Computed values

PBEsol run on Ba2TbNbO6 in I4/m, (100) surface, 8.9 Å film finished: highest spin magnetic moment among all atomic sites = 5.791 Bohr magnetons